compound  space group  case  theory  remark  result
monoclinic gallium oxide  -  palladium at the gallium position, charge 0, spin 1/2, on the Ga site with 6 O at a mean 2.00 Å, about C1 symmetry, nucleus: O with 2 Ga at 1.84 to 1.95 Å and 1 Pd at 2.02 Å, 2.02 Å from the atom with the most spin  HSE06  -  oxygen-17 hyperfine interaction tensor eigenvalue closest to zero -16.8 MHz; intermediate-magnitude principal value of the ¹⁷O hyperfine tensor -17.1 MHz; ¹⁷O HFC principal value A_ii (greatest in magnitude) -33.2 MHz; core contribution to the ¹⁷O Fermi contact term 3.67 MHz
bilayer of α-In2Se3-type Al2Te3 (fourfold side down) sliding from AbBcA BaAcB to AbBcA CbBaC stacking  -  stacking sequence read from the bottom up, capital letters denote anions  optB86b-vdW  not checked against measurements; rough, as the gap is nearly or fully closed; sensitive to the choice of valence shells  interlayer binding energy (in AbBcA BaAcB stacking) 19.57 meV/Å²; peak interlayer shear stress (out of AbBcA BaAcB stacking) 294 MPa
reaction Ni(tmeda)Cl* + Al(CH3)2Cl2* → Ni(tmeda)(CH3)Cl* + Al(CH3)Cl2* on Al-terminated NiAl(100)  -  tmeda: tetramethylethylenediamine  rev-vdW-DF2  -  TS Al···C distance (bond cleavage) 2.53 Å; transition-state Ni–C distance for the bond being formed 2.54 Å; magnitude of the TS imaginary frequency with the slab atoms held fixed 129 cm⁻¹; net Bader charge on the adsorbate in the activated complex -2.80 e; E_ZPE(TS) − E_ZPE(IS) -0.03 eV
SiF4* dissociation to SiF3* + F* on the Ru/Si termination of CsCl-type RuSi(110), Si-precovered at 14.4 nm⁻²  -  simulation cell of 0.97 nm² in the surface plane  optB88-vdW//rev-vdW-DF2  not checked against measurements; the surface itself rearranges  ΔE_r (each adsorbed species calculated separately) -0.33 eV
niobium trialuminide (NbAl3)  I4/mmm  silver diffusing by the vacancy mechanism, on the Al sublattice, in a pair with one Al vacancy  optB86b-vdW on r2SCAN geometries  not checked against measurements  impurity–vacancy binding energy (positive if attractive) -0.16 eV
GaN (10-10) facet with one Ga–NH2 bond per top Ga and one N–H bond per top N  -  reaction NH2* + MeOH → OMe* + NH3 (surface group's replacement), periodic cell with a 0.99 nm² cross section  transition-state theory on rev-vdW-DF2//r2SCAN+rVV10  not checked against measurements  decadic logarithm of the unimolecular rate constant (s⁻¹) for reaction of the adsorbed complex at 300 °C 3.0; decadic logarithm of the unimolecular rate constant (s⁻¹) for reaction of the adsorbed complex at 400 °C 4.3
undercoordinated Ge site (one dangling bond, three bonds to Ge) occupied by As instead of Ge near the interface between a film of GeO2 and its Ge(001) substrate  -  1.4 angstroms inside the germanium from interface 2  HSE06  one site in one model; shallow levels aren't counted  stable charge q for E_V ≤ E_F ≤ E_C of Ge 0.00 e
β-Si3N4(0001) slab whose surface carries 6.0 F atoms and 6.0 NH species per nm²  -  ligand transfer F* + AlCl3 → Cl* + AlFCl2, which hands Cl to a top Si atom (originally bonded to 3 N and 1 F), lateral cell area of 1.50 nm²  r2SCAN+rVV10  -  Cl-Si distance of the newly formed bond in the product 2.07 Å